{"formula": "PbMoSe4 (lead molybdenum selenide)", "sg": "P3m1", "case": "cell parameters taken from SnMoSe4", "xc": "LDA", "electronic DOS in a window of about ±0.2 eV centered on the Fermi energy [states/eV per atom]": 0.736}
{"formula": "In2GaN3 (indium gallium nitride)", "sg": "I-4m2", "xc": "PBE+D3(BJ)", "enthalpy of formation [eV/atom]": -0.11}
{"formula": "YInGa2O6", "sg": "P-3m1", "case": "-1.5% biaxial strain in the (0001) plane", "xc": "PBEsol", "calculated smallest direct gap [eV]": 2.256}
{"formula": "Ga2Al2AsSb3", "sg": "R3m", "case": "-1.5% (0001) biaxial strain", "xc": "PBEsol", "calculated band gap [eV]": 0.00}
{"formula": "AlBNAs", "sg": "R3m", "case": "-2.25% biaxial strain in (0001), no Poisson relaxation", "xc": "PBEsol", "strain energy E_s [meV atom⁻¹]": 17.09, "average in-plane normal stress (+ tensile, − compressive) [GPa]": -10.06}
{"formula": "intermetallic Pt7Au", "sg": "Fm-3m", "xc": "GFN1-xTB (tight binding)", "lowest Γ-point phonon frequency excluding acoustic modes (imaginary reported as negative) [cm⁻¹]": 76.97}
{"formula": "ordered W0.75Mo0.25S2", "sg": "P-6m2", "case": "under +1.5% shear between [1-100] and [0001]", "xc": "SevenNet-0+D3(BJ) (machine-learned potential)", "strain energy E_s [meV atom⁻¹]": 0.184, "τ_shear [GPa]": 0.223}
{"formula": "ZrS (zirconium sulfide)", "sg": "P4/nmm", "case": "+2% (100) biaxial strain", "xc": "r2SCAN", "lattice constant c [Å]": 5.667, "crystallographic density D_x [g/cm³]": 5.579, "mean nearest-neighbor separation [Å]": 2.624, "shortest Zr–neighbor distance in the first coordination shell [Å]": 2.624, "distance from Zr to its farthest first-shell neighbor [Å]": 2.965, "ε_⊥ (normal to the (100) plane) [%]": -2.042, "measured": "unstrained ZrS (tetragonal, P4/nmm): a = 3.55, c = 6.31 Å"}